Calculated properties

We ran r2SCAN meta-GGA on rhombohedral CdAl4P4S (R3m) and found that its formation energy from the elements is -0.76 eV per atom.

When trigonal Li2SnF6 (P-31m) is calculated with r2SCAN meta-GGA, the formation energy from the elements is -2.99 eV per atom.

We ran r2SCAN+rVV10 on monoclinic Cs2AuIn3Te6 (C2/c) and found that its formation energy from the elements is -0.69 eV per atom.

When orthorhombic Ba2AuAs (Cmcm) is calculated with r2SCAN+rVV10, the formation energy from the elements is -1.01 eV per atom.

When Ag2SiS3 (Cmc21) is calculated with r2SCAN+rVV10, the formation energy from the elements is -0.45 eV per atom.

When rhombohedral GaRhSe3 (R3m) is calculated with r2SCAN+rVV10, the formation energy from the elements is -0.59 eV per atom.

When rhombohedral Li2HfTaIrPtGa2 (R3m) is calculated with HSE06 hybrid DFT, the formation energy from the elements is -0.83 eV per atom.

When SrCaTa2Nb2O12 (P21) is calculated with r2SCANh, the formation energy from the elements is -3.22 eV per atom.

We ran HSE06 hybrid DFT on tetragonal AgScTe2 (P-421m) and found that its formation energy from the elements is -0.95 eV per atom.

When orthorhombic PtSnO4 (Pnma) is calculated with r2SCAN meta-GGA, the formation energy from the elements is -1.18 eV per atom.

We ran r2SCAN+rVV10 on tetragonal CaLaY2Te4 (P4/mmm) and found that its formation energy from the elements is -1.68 eV per atom.

When tetragonal CdZnGeSe4 (I-4) is calculated with r2SCAN meta-GGA, the formation energy from the elements is -0.59 eV per atom.